Calculated properties

MoSi2 in I4/mmm, No. 139, Bi diffusion via vacancies, substitutional on the Si site, paired with V_Si / r²SCAN / Bader charge of Bi (in the lowest state): -0.03 e / magnetic moment of Bi (in the lowest state): 0 μB / relaxation volume (in the lowest state): 9.9 Å³ / shortest Bi-Mo distance (in the lowest state): 2.67 Å / shortest Bi-Si distance (in the lowest state): 2.82 Å